First-principles data

According to DFT (LDA), Na2Hf3Cl8 [No. 166] (on the lattice of Na2Ti3Cl8) has a near-Fermi-level density of states (DOS, window half-width ≈ 0.4 eV) of 0.466 states/eV per atom.